α-Al2O3 (R-3c), F on O's site next to La on Al's site, charge 0, spin 1/2, about C1 symmetry, nucleus: O with 4 Al at 1.87 to 2.01 Å, 1.9 Å from the atom with the most spin
functional: PBEsol on HSE06 geometries
remark: this charge is never the stable one
isotropic ¹⁷O HFCC: -63.7 MHz
¹⁷O anisotropic hfi parameter (A∥ − a)/2: -4.46 MHz
¹⁷O CQ: 1.65 MHz
integrated spin magnetization in the atom's Voronoi volume: 0.049 electrons

HfO2 (Pca21), defect pair of a N dopant on an O site and a Ta dopant on a Hf site (N_O–Ta_Hf), charge +1, spin 1/2, on the O site with 3 Hf at a mean 2.10 Å, about C1 symmetry, nucleus: O with 3 Hf at 2.03 to 2.15 Å, 2.84 Å from the atom with the most spin
functional: HSE
remark: the electron may be partly the host's own
isotropic ¹⁷O HFCC: -7.02 MHz
¹⁷O anisotropic hfi parameter (A∥ − a)/2: -3.20 MHz
¹⁷O CQ: 2.02 MHz
η_EFG: 0.77
integrated spin magnetization in the atom's Voronoi volume: 0.017 electrons
site-projected net spin of s character (PAW sphere): 0.001 electrons

ordered Hf0.5Zr0.5O2 (Pc), defect pair of a Sc dopant on a Hf site and a Sc dopant on a Hf site (Sc_Hf–Sc_Hf), polar orthorhombic phase, Hf and Zr in alternate (001) planes, charge -1, spin 1/2, about C1 symmetry, nucleus: O with 2 Zr at 2.04 to 2.14 Å and 1 Hf at 2.15 Å, 2.77 Å from the atom with the most spin
functional: HSE
remark: this charge is never the stable one
isotropic ¹⁷O HFCC: -5.37 MHz
¹⁷O anisotropic hfi parameter (A∥ − a)/2: -4.42 MHz
¹⁷O CQ: 2.15 MHz
η_EFG: 0.79
integrated spin magnetization in the atom's Voronoi volume: 0.023 electrons
site-projected net spin of s character (PAW sphere): 0.001 electrons

monoclinic ZrO2 (P21/c), Au dopant on a Zr site (Au_Zr), charge -2, spin 1/2, about C1 symmetry, nucleus: O with 1 Au at 2.09 Å and 3 Zr at 2.09 to 2.24 Å, 2.09 Å from the atom with the most spin
functional: HSE
isotropic ¹⁷O HFCC: -49.5 MHz
¹⁷O anisotropic hfi parameter (A∥ − a)/2: -12.6 MHz
¹⁷O CQ: -2.83 MHz
η_EFG: 0.14
integrated spin magnetization in the atom's Voronoi volume: 0.075 electrons
site-projected net spin of s character (PAW sphere): 0.006 electrons

cubic Y2O3, Sb dopant on an Y site (Sb_Y), charge -3, spin 1/2, on the Y site with 6 O at a mean 2.28 Å, about C2 symmetry, nucleus: O with 1 Sb at 2.15 Å and 3 Y at 2.15 to 2.18 Å, 2.15 Å from the atom with the most spin, mean of 2 alike
functional: PBEsol on HSE06 geometries
remark: this charge is never the stable one
isotropic ¹⁷O HFCC: -20.2 MHz
¹⁷O anisotropic hfi parameter (A∥ − a)/2: -12.7 MHz
¹⁷O CQ: -2.24 MHz
integrated spin magnetization in the atom's Voronoi volume: 0.094 electrons

alpha-quartz SiO2 (P3221), interstitial Ir atom (Ir_i), charge +2, spin 1/2, about C1 symmetry, nucleus: O with 2 Si at 1.68 to 1.70 Å and 1 Ir at 2.19 Å, 2.19 Å from the atom with the most spin
functional: HSE
isotropic ¹⁷O HFCC: -2.41 MHz
¹⁷O anisotropic hfi parameter (A∥ − a)/2: -0.79 MHz
¹⁷O CQ: 6.47 MHz
η_EFG: 0.44
integrated spin magnetization in the atom's Voronoi volume: 0.003 electrons
local p-channel spin population (PAW-sphere projection): -0.001 electrons

MgO (Fm-3m), B on Mg's site next to Ti on Mg's site, charge +1, spin 1, about C1 symmetry, nucleus: O with 5 Mg at 2.05 to 2.13 Å and 1 Ti at 2.20 Å, 2.2 Å from the atom with the most spin
functional: PBEsol on HSE06 geometries
isotropic ¹⁷O HFCC: 0.41 MHz
¹⁷O anisotropic hfi parameter (A∥ − a)/2: 1.52 MHz
¹⁷O CQ: -0.67 MHz
integrated spin magnetization in the atom's Voronoi volume: 0.047 electrons

zircon-type HfSiO4, defect pair of a Si-on-Hf antisite defect and an O monovacancy (Si_Hf–V_O), charge -1, spin 1/2, about C1 symmetry, nucleus: O with 1 Si at 1.61 Å and 1 Hf at 2.16 Å, 2.38 Å from the atom with the most spin
functional: r2SCAN on HSE06 geometries
remark: in a test radical the isotropic part was over 25% off the all-electron value
isotropic ¹⁷O HFCC: -95.9 MHz
¹⁷O anisotropic hfi parameter (A∥ − a)/2: -8.25 MHz